DFT results

At the r²SCAN+U level, Fe2RuO6 (Pbcn) shows a bulk modulus of 194 GPa.
According to DFT (r2SCAN), Co4Ni7PtH (P4/mmm) has a bulk modulus of 221 GPa.
At the DFT (r2SCAN) level, Fe4CoPd6Pt7 (Pmm2) shows a bulk modulus of 216 GPa.
According to r²SCAN+U, CoFe3In3SnO12 (R3) has a bulk modulus of 187 GPa.
According to r²SCAN+U, Y2Cu2O5 (Pnma) has a bulk modulus of 117 GPa.
According to DFT (r2SCAN), Zn3Be3Se4S2 (P1) has a bulk modulus of 76 GPa.
According to DFT (r2SCAN), FeGa (Pnma) has a bulk modulus of 125 GPa.
According to DFT-PBEsol, MgTi2CN2 (P-3m1) has a bulk modulus of 228 GPa.
According to DFT (r2SCAN), CsCl-type LaIn (Pm-3m) has a bulk modulus of 52 GPa.
At the r²SCAN+rVV10 level, Sc4FePd3Sb4 (P-43m) shows a bulk modulus of 107 GPa.
At the DFT (r2SCAN) level, WRe2Os2C (P-6m2) shows a bulk modulus of 395 GPa.
According to DFT (r2SCAN), Na3In2 (P4132) has a bulk modulus of 22 GPa.
At the DFT (r2SCAN) level, Nb4B3C2 (Cmcm) shows a bulk modulus of 295 GPa.
At the DFT (r2SCAN) level, CaGeO3 wollastonite (P-1) shows a bulk modulus of 88 GPa. Measurements on CaGeO3 (P-1) find a bulk modulus of 82 GPa (wollastonite).
According to DFT (r2SCAN), Li6Ni2CuN3 (P-3m1) has a bulk modulus of 81 GPa.
According to r²SCAN+rVV10, B3PS2 (R3m) has a bulk modulus of 72 GPa.